Simulation summary

Pb$_{2}$MgSnTe$_{4}$ (P2/m, no. 10) was studied in PET-OMAD-S (machine-learned potential), where its mean atomic volume equals 30.9 Å³/atom.

Within HSE06, Cu$_{2}$HgPbTe$_{4}$ (I-42m, no. 121) is found to have a mean atomic volume of 31.2 Å³/atom.

Within LDA, ordered Hg$_{0.2}$Zn$_{0.8}$Se$_{0.8}$Te$_{0.2}$ (Imm2, no. 44) (remark: doubtful: the gap is so narrow that the bands may be crossed or inverted) is found to have a calculated bandgap energy of 0.06 eV.

Within PBEsol+SOC, TiAg$_{3}$ (P6$_{3}$/mmc, no. 194) (under biaxial strain of +2% in the (0001) plane, other dimensions fixed) is found to have a magnetization M of 0.26 Bohr magnetons per atom.